Computed values

When PdRu4Sc5 (#123) is calculated with DFT (r2SCAN), the Fermi-level density of states is 0.51 per eV per atom. When Al4Co4Y3 (#217) is calculated with DFT (r2SCAN), the ωp is 1.85 eV, the √⟨v_F²⟩ is 1.80 ×10⁵ m/s and the figure of merit ρ0λ is 28.3 ×10⁻¹⁶ Ω m². We ran r2SCAN+rVV10 on C7H4IN (#14) and found that its conduction-band effective mass along b is 2.4 mₑ and its conduction-band effective mass at 8° from the a axis is 16 mₑ. When YCa6S8 (#225) is calculated with DFT (r2SCAN), the volume per atom is 24.5 Å3/atom. We ran DFT (r2SCAN) on K2Rh3S4 (Fmmm) and found that its ΔHf is -0.82 eV/atom. We ran DFT (r2SCAN) on Ir9VNb2 (#123) and found that its ωp is 5.09 eV, its √⟨v_F²⟩ is 6.63 ×10⁵ m/s, its figure of merit ρ0λ is 13.3 ×10⁻¹⁶ Ω m², its minimum plasma frequency is 4.53 eV, its plasma frequency along the direction where it is highest is 5.36 eV and its ρλ product along the best axis is 12.2 ×10⁻¹⁶ Ω m². When TbZnPO (R-3m) is calculated with DFT (r2SCAN), the splitting of the top two valence bands is 0.00 eV. When InAgSc2 (#123) is calculated with DFT (r2SCAN), the volume-normalised absorption cross-section of a small spherical particle in water over 400–700 nm is 20 μm²/μm³ and the volume-normalised absorption cross-section of a small spherical particle in water over 700–1350 nm is 7.5 μm²/μm³. When RbSb3Se5 (#14) is calculated with r2SCAN+rVV10, the ΔE_hull is 0.0 meV atom⁻¹, the cohesive energy (E_coh) is 3.06 eV/atom, the density ρ is 5.19 g/cm3 and the heat of formation with spin-orbit effects included is -0.526 eV/atom. When AlAg2Sr (#62) is calculated with DFT (r2SCAN), the distance between the nearest silver and aluminum atoms is 2.69 Å and the distance between the nearest strontium and silver atoms is 3.20 Å. We ran DFT (r2SCAN) on SnPdS (#198) and found that its dE_g/dP is 5.3 meV/GPa, its computed band gap volume deformation potential is -0.55 eV, its computed rate of change of the minimum vertical gap with the natural logarithm of volume is -0.71 eV and its bulk modulus under hydrostatic loading is 103 GPa. We ran DFT (r2SCAN) on Zn5Am (#191) and found that its volume per atom is 17.3 Å3/atom. We ran DFT (r2SCAN) on SnCuLaS3 (#63) and found that its splitting of the top two valence bands is 0.04 eV. When PaHI2 (#194) is calculated with r2SCAN+rVV10, the D(EF) with spin-orbit interaction is 0.06 per eV per atom. We ran r2SCAN+U on Sc2MnO4 (#227) and found that its electric field gradient Vzz at Mn is 0.00 ×10²¹ V/m², its electric field gradient Vzz at Sc is -1.79 ×10²¹ V/m², its Sc quadrupolar asymmetry parameter ηQ is 0.00, its Sc quadrupolar coupling constant CQ (absolute value) is 9.53 MHz, its frequency of the uppermost Sc NQR line is 2.04 MHz and its electric field gradient Vzz at O is 2.12 ×10²¹ V/m². When Pu2Rb2F7 (#65) is calculated with DFT (r2SCAN), the Pu-projected spin moment magnitude from a calculation with spin-orbit coupling is 4.64 μB and the total spin moment M_spin with spin–orbit coupling (SOC) is 10.71 μB per formula unit. We ran r2SCAN+rVV10 on Nb6CsI11 (#182) and found that its energy offset ΔE to the next same-spin valence band is 0.00 eV. When ZnPdRhHf (#216) is calculated with DFT (r2SCAN), the Fermi-level density of states is 0.56 per eV per atom. When Ca4Sn5Ge2 (P2/m) is calculated with DFT (r2SCAN), the Ca 3d PDOS at EF (states/eV/Ca atom) is 0.28, the Sn 5s PDOS at EF (states/eV/Sn atom) is 0.053, the Sn 5p PDOS at EF (states/eV/Sn atom) is 0.36, the Ge 4s PDOS at EF (states/eV/Ge atom) is 0.057 and the Ge 4p PDOS at EF (states/eV/Ge atom) is 0.24. When Ag2Mg5Y (#71) is calculated with DFT (r2SCAN), the elastic stiffness C44 is 36.6 GPa, the elastic stiffness C55 is 40.4 GPa and the elastic stiffness C66 is 39.6 GPa. We ran DFT (r2SCAN) on Al2Ag9Ba3 (#71) and found that its real part of the dielectric function at 633 nm is -8.2 and its imaginary relative permittivity (2nk) at 633 nm is 12. When Zn2CaF6 (#12) is calculated with DFT (r2SCAN), the volume per atom is 13.5 Å3/atom. When C15H19ClN2Pd (#2) is calculated with r2SCAN+rVV10, the mean Bader effective charge QB of N is -1.19 e, the mean Bader effective charge QB of H is 0.07 e, the mean Bader effective charge QB of Pd is 0.56 e, the mean Bader effective charge QB of C is 0.08 e and the mean Bader effective charge QB of Cl is -0.61 e. When PtIrP (#14) is calculated with DFT (r2SCAN), the volume per atom is 15.3 Å3/atom.